First-principles data

Q: What does r²SCAN+SOC give for Ca₂MgRhO₆ [C2/m]?
A: The magnetic anisotropy constant is 0.36 MJ/m³ and the magnetic anisotropy energy is 0.26 meV per magnetic atom.